First-principles data

r²SCAN run on Mo6 Nb5 Ta1 [No. 12], substitutional Hf impurity at the Nb site (site 3 of 3), 1 in every 10 substituted finished: lattice constant a = 7.900 Å, lattice constant b = 13.68 Å, lattice constant c = 4.561 Å, mean distance from the doped site to its 8 nearest neighbours = 2.828 Å, change in volume per atom = 0.609 %
r²SCAN run on Ba2 In1 Mg1 Sr4 [No. 99] finished: lattice constant a = 4.232 Å, lattice constant c = 10.74 Å, density = 3.298 g/cm³, mean distance to the nearest neighbour = 3.750 Å, mean distance from Mg to its 8 nearest neighbours = 3.621 Å, mean distance from In to its 8 nearest neighbours = 3.622 Å
PBEsol run on Ag1 Pd1 Zn2 [No. 123] finished: lattice constant a = 2.881 Å, lattice constant c = 6.985 Å, density = 9.882 g/cm³, mean distance to the nearest neighbour = 2.652 Å, shortest distance between two atoms = 2.619 Å
r²SCAN run on InGa3Sb4 [Pmm2], As substituting for Sb (next to 4 Ga), 1 in 16 finished: lattice constant a = 4.383 Å, lattice constant b = 8.787 Å, lattice constant c = 6.212 Å, mean distance from the doped site to its 4 nearest neighbours = 2.525 Å, change in volume per atom = -1.398 %
HSE06 run on macedonite (lead titanate), substitutional vanadium impurity at the Ti site, 12.5% V doping finished: lattice constant a = 3.801 Å, lattice constant c = 4.720 Å, mean distance from the doped site to its 5 nearest neighbours = 1.902 Å, change in volume per atom = 0.478 %
r²SCAN run on Ag1 F6 Pt1 [No. 148], substitutional O impurity at the F site, 1 in every 24 substituted finished: lattice constant a = 5.081 Å, lattice constant c = 14.71 Å, mean distance from the doped site to its nearest neighbour = 1.837 Å, change in volume per atom = -1.184 %
r²SCAN run on Al2 As6 Ga1 In3 [No. 6], substitutional Zn impurity at the Al site (site 2 of 2), 1 in every 4 substituted finished: lattice constant a = 7.196 Å, lattice constant b = 4.145 Å, lattice constant c = 10.22 Å, mean distance from the doped site to its 4 nearest neighbours = 2.461 Å, change in volume per atom = -0.233 %
PBEsol run on Al3 Ir1 [No. 194], substitutional Bi impurity at the Ir site, 25% Bi doping finished: lattice constant a = 4.254 Å, lattice constant c = 8.652 Å, mean distance from the doped site to its 11 nearest neighbours = 3.328 Å, change in volume per atom = 12.50 %
r²SCAN run on PdCoO2 delafossite, substitutional Rh impurity at the Co site, 1 in every 7 substituted finished: lattice constant a = 2.856 Å, lattice constant c = 17.80 Å, mean distance from the doped site to its 6 nearest neighbours = 1.996 Å, change in volume per atom = 2.419 %
r²SCAN run on Hf4NbN4 [I4/m] finished: lattice constant a = 7.049 Å, lattice constant c = 4.551 Å
r²SCAN run on rock salt indium monoselenide [No. 225], substitutional vanadium impurity at the In site, 6.25% V doping finished: lattice constant a = 5.837 Å, mean distance from the doped site to its 6 nearest neighbours = 2.698 Å, change in volume per atom = -1.217 %
HSE06 run on Na2 S1 Se3 Sn1 Zn1 [No. 8] finished: lattice constant a = 7.643 Å, lattice constant b = 8.014 Å, lattice constant c = 6.960 Å, density = 4.059 g/cm³, mean distance to the nearest neighbour = 2.565 Å, mean distance from Sn to its 4 nearest neighbours = 2.504 Å
r²SCAN+D3(BJ) run on 1T-platinum diselenide finished: lattice constant a = 3.731 Å, lattice constant c = 5.213 Å [observed: a = 3.732, c = 5.072 Å (CdI2 type)]
r²SCAN run on Ba1 Se3 Si1 [No. 12] finished: lattice constant a = 11.45 Å, lattice constant b = 9.453 Å, lattice constant c = 5.401 Å, β of the conventional cell = 93.33 °
r²SCAN+D3(BJ) run on Nb2AgF12 [P-1] finished: lattice constant a = 5.035 Å, lattice constant b = 5.464 Å, lattice constant c = 8.890 Å, density = 4.035 g/cm³, mean distance to the nearest neighbour = 1.918 Å, mean spacing of the layers = 8.616 Å
r²SCAN run on As1 C2 Hf4 In1 [No. 187] finished: lattice constant a = 3.369 Å, lattice constant c = 13.62 Å
r²SCAN run on RuAl2 [Fddd], Sr substituting for Ru, 1 in 8 finished: lattice constant a = 4.821 Å, lattice constant b = 8.221 Å, lattice constant c = 8.957 Å, mean distance from the doped site to its 10 nearest neighbours = 2.866 Å, change in volume per atom = 7.629 %
r²SCAN run on Fe13Co2Ni [P4/mmm] finished: lattice constant a = 5.698 Å, lattice constant c = 5.693 Å
r²SCAN run on Ca1 Cu1 O2 [No. 123], substitutional Cd impurity at the Cu site, 12.5% Cd doping finished: lattice constant a = 3.888 Å, lattice constant c = 3.157 Å, mean distance from the doped site to its 4 nearest neighbours = 2.096 Å, change in volume per atom = 2.629 %
r²SCAN run on Fe1 Ga1 Mn1 Ni1 [No. 216], substitutional Al impurity at the Ga site, 1 in every 8 substituted finished: lattice constant a = 5.716 Å, mean distance from the doped site to its 8 nearest neighbours = 2.468 Å, change in volume per atom = -0.079 %
r²SCAN run on S1 Sc2 Te1 [No. 160] finished: lattice constant a = 3.814 Å, lattice constant c = 20.20 Å, density = 4.886 g/cm³, mean distance to the nearest neighbour = 2.679 Å, shortest distance between two atoms = 2.569 Å
r²SCAN run on Br6 Li1 Na1 Sn2 [No. 146], substitutional Sb impurity at the Sn site (site 1 of 2), 1 in every 6 substituted finished: lattice constant a = 7.434 Å, lattice constant c = 20.30 Å, mean distance from the doped site to its 6 nearest neighbours = 3.072 Å, change in volume per atom = -0.280 %
r²SCAN run on Mo1 Rh3 Zn2 [No. 123] finished: lattice constant a = 2.846 Å, lattice constant c = 10.15 Å, density = 10.81 g/cm³, mean distance to the nearest neighbour = 2.610 Å, shortest distance between two atoms = 2.575 Å
r²SCAN run on C15 NbCr2, substitutional Sb impurity at the Cr site, 1 in every 16 substituted finished: lattice constant a = 6.974 Å, mean distance from the doped site to its 6 nearest neighbours = 2.614 Å, change in volume per atom = 2.617 %